GGA-PBEsol run on SrSnSe2 in R-3m (remark: doubtful) finished: static dielectric constant = 33.2
PBEsol+SOC run on Pt5Ag3 in Cmmm finished: density of states within about 0.2 eV of the Fermi level = 0.919 states/eV per atom
MACE-MPA-0 (machine-learned potential) run on HfPd4Au in F-43m finished: longitudinal speed of sound in a polycrystal = 4.443 km/s, transverse speed of sound in a polycrystal = 2.192 km/s, elastic Debye temperature = 285.8 K
SOGGA run on Sr3Ga3Ge2SbO14 in P321, -1.5% (0001) biaxial strain finished: calculated band gap = 3.26 eV
r²SCAN run on KNaO6At2 in R3 finished: volume = 16.1 Å³/atom
r²SCAN run on CuPtF6 in R-3, +1% uniaxial strain along [0001] finished: density of states within about 0.2 eV of the Fermi level = 0.646 states/eV per atom, spin polarisation near the Fermi level = -100 %, largest spin moment on one atom = 0.792 μB, energy relative to the unstrained cell = 0.204 meV/atom, uniaxial stress, positive in tension = 0.575 GPa
GGA-PBEsol run on In4NP2As in R3m, under 6 GPa finished: density of states within about 0.2 eV of the Fermi level = 0.083 states/eV per atom
r²SCAN run on CaCuO2 in P4/mmm, +1.5% uniaxial strain along [110] finished: volume = 11.7 Å³/atom
PET-OMAD-S (machine-learned potential) run on Mg2Si2P3As in C2 finished: volume = 21.3 Å³/atom
GGA-PBEsol run on K3YNb2O8 in P-3m1 finished: volume = 17.4 Å³/atom
HSE06+D3(BJ) run on TiTeS2 in Pmn2_1 finished: energy of mixing from TiS3 and TiTe3 in the P21/m structure = -7.145 meV/atom
GGA-PBEsol run on CaCu2Sn in R-3m, constrained to the CaPd2Sn lattice finished: resistivity times mean free path, ρλ (along c) = 54.02 10⁻¹⁶ Ω m²
HISS run on K3Au3H4F2 in Cm finished: calculated band gap = 3.82 eV
GGA-PBEsol run on Mg3ZnY2Si4 in Fmmm finished: calculated band gap = 0.00 eV
GW (G0W0 from r2SCAN) run on 1T-HfS2, +0.75% (0001) biaxial strain finished: calculated smallest direct gap = 3.120 eV
r²SCAN run on Mg2AgGaSe4 in I-42m finished: lowest optical phonon at the zone centre (negative if imaginary) = 46.95 cm⁻¹, mean electronic relative permittivity = 5.526, long-wavelength refractive index (mean over directions) = 2.351, birefringence (extraordinary less ordinary index) = -0.060
MS2 run on In3N2As in P3m1 finished: density of states within about 0.2 eV of the Fermi level = 0.148 states/eV per atom
mBEEF run on ordered Ga0.4Al0.6As in Cm, under 2 GPa finished: calculated smallest direct gap = 2.059 eV
PET-OMat-S+D3(BJ) (machine-learned potential) run on chalcopyrite ZnSnP2 in I-42d, +2% biaxial strain in the (001) plane, other dimensions held finished: energy relative to the unstrained cell = 8.408 meV/atom, mean in-plane stress, positive in tension = 2.875 GPa
PBEsol on HSE06 bands+SOC run on K2LiSb in R3m finished: electron mobility at 300 K (mean over directions) = 243.1 cm²/(V s), electron mobility at 300 K (in the basal plane) = 248.0 cm²/(V s), electron mobility at 300 K (along c) = 233.4 cm²/(V s), hole mobility at 300 K (mean over directions) = 21.16 cm²/(V s), hole mobility at 300 K (in the basal plane) = 30.71 cm²/(V s), hole mobility at 300 K (along c) = 2.066 cm²/(V s)
r²SCAN run on Zn2SnSiAs4 in I-42m finished: lattice constant a = 5.702 Å, lattice constant c = 11.43 Å, density = 5.158 g/cm³, mean distance to the nearest neighbour = 2.426 Å, mean distance from Zn to its 4 nearest neighbours = 2.442 Å
MACE-MPA-0 (machine-learned potential) run on BaPdSiGe2 in I4mm, +3% biaxial strain in the (100) plane, other dimensions held finished: energy relative to the unstrained cell = 17.33 meV/atom, mean in-plane stress, positive in tension = 3.995 GPa
non-SCC DFTB (tight binding) run on cubic Si3N4, +2% (111) biaxial strain finished: lowest optical phonon at the zone centre (negative if imaginary) = -446.8 cm⁻¹
rMS-RPBEl run on BaPdPO6 in P312 finished: volume = 13.9 Å³/atom